First-principles data

Q: What does GGA-PBEsol give for YIn2Cu3O6 (C2/m)?
A: The energy of mixing from YCuO2 and InCuO2 in the R-3m structure is 22.56 meV/atom.